Calculated properties

Y2ScBN4 (Cm, no. 8), in the Y2AlBN4 lattice / DFT (PBE) / mean distance to the nearest neighbour 1.779 Å / mean distance from the Sc site to its 4 nearest neighbours 2.061 Å
LiRuN (P63mc), +0.8% biaxial strain in the (0001) plane / DFT (PBEsol) (remark: without LO-TO splitting) / top optical phonon 640 cm-1
B2 MgPd / DFT-LDA / computed band gap 0.0 eV
In6GaAlN8 (Pm, no. 6) / SevenNet-l3i5+D3(BJ) (machine-learned potential) / volume 15 Å³/atom
WNbAl10 (P312), -2% uniaxial strain along [0001] / PET-OMat-S (machine-learned potential) / energy relative to the unstrained cell 4.238 meV/atom / uniaxial stress, positive in tension -4.280 GPa
YGa2AlN4 (P-42m, no. 111) / DFT (PBEsol) / mean electron mass 0.21 m_e
K2LiFeF6 (P-3m1) / AM05 (remark: doubtful) / hole mass (harmonic mean over directions) 8.176 m_e
NbZr2SiO8 (I-4) / DFT (PBEsol) / computed band gap 0.0 eV